| Compound | System | Method | Remark | Result |
|---|---|---|---|---|
| non-crystalline Si₃N₄ functionalized with NH₂ at 4.3 groups/nm² and NH at 4.3 groups/nm² | C atom (bonded to H and 2 C; one of 3 alike) of intact adsorbed pyridine, surface coverage 0.86 nm⁻² | r2SCAN ΔSCF on r2SCAN+rVV10 geometries | not checked against measurements; one small patch, and a learned potential made the glass; the surface is metastable, as it has a lower form | initial-state part of the C 1s shift (relative to C bonded to H and 2 C in gaseous pyridine, a mean over 3 such atoms) 0.33 eV |
| bare Cu(111) slab | C atom (bonded to 2 H and 2 C; one of 2 alike) of intact adsorbed (1,3-cyclohexadiene)(methylcyclopentadienyl)iridium, surface coverage 0.67 nm⁻² | r2SCAN ΔSCF on r2SCAN+rVV10 geometries | not checked against measurements; partly dissociated, with a bond stretched by over 18% | initial-state part of the C 1s shift (relative to C bonded to 2 H and 2 C in gaseous Ir(MeCp)(chd), after adding the adsorbate-free surface's work function) 1.72 eV |
| OH-terminated amorphous SiO₂ (4.1 OH nm⁻²) | C atom (in C2H6NSb; bonded to 3 H and N; one of 2 alike) of the adsorbed product of the step O-H* + O-Sb(NMe2)2* → (O)2Sb(NMe2)* + HNMe2 (earlier: Sb(NMe2)3 binds at O-H and loses NMe2 as HNMe2), surface coverage 0.69 nm⁻² | r2SCAN ΔSCF on r2SCAN+rVV10 geometries | not checked against measurements; one small patch, and a learned potential made the glass; the surface is metastable, as it has a lower form; the product may have lower forms | initial-state part of the C 1s shift (relative to C bonded to 3 H and N in gaseous Sb(NMe2)3) 0.65 eV |
| pristine Cu₂O (111) facet | C atom (bonded to O and 2 C; one of 2 alike) of intact adsorbed acetylacetone (enol), surface coverage 0.81 nm⁻² | r2SCAN ΔSCF on r2SCAN+rVV10 geometries | not checked against measurements; another termination may be more stable; the surface is metastable, as it has a lower form; includes a rearrangement of the slab | initial-state part of the C 1s shift (relative to C bonded to O and 2 C in gaseous Hacac, C-O 1.25 Å, C-C 1.43 to 1.50 Å) 1.49 eV |